crystal; system; functional; remark; result
N vacancy near the interface of Si3N4 on polar Al0.25Ga0.75N surfaces; depth 0.8 Å in Al0.25Ga0.75N, interface 2 = N-polar (000-1) Al0.25Ga0.75N meeting Si3N4, 3 Ga + 1 Si nearest neighbours; HISS; "one site in one model; a metastable level in HSE06; the same calculation in HSE06 missed its lab check"; "transition level above valence band of Al0.25Ga0.75N (+3/+2) 1.40 eV; transition level above valence band of Al0.25Ga0.75N (+2/+1) 0.88 eV"
oxygen vacancy near the interface of (0001)-oriented Al0.25Ga0.75N with Al2O3; 1.1 Å deep in a-Al2O3 on N-face Al0.25Ga0.75N (000-1), interface 2, 3 Al neighbours; r2SCAN; "one site in one model; one charge is only metastable; the glass itself may hold the carrier; the defect moves or rebonds away from this site; not converged with the cell's size; the same calculation in HSE06 missed its lab check"; transition level above valence band of Al0.25Ga0.75N (-1/-2) 3.72 eV
a Ga dangling bond (backed by three N) with added H near the interface of SiO2 on the polar faces of Al0.25Ga0.75N; 0.5 Å into the Al0.25Ga0.75N from interface 1, the metal face, (0001), of Al0.25Ga0.75N against SiO2; r2SCAN; "one site in one model; a metastable level in HSE06; a lower structure may be missing; the passivant doesn't stay bonded at the defect; the defect moves or rebonds away from this site; a nearby site is lower; a lower state of another sort isn't counted; the same calculation in HSE06 missed its lab check"; transition level above valence band of Al0.25Ga0.75N (+2/+1) 2.42 eV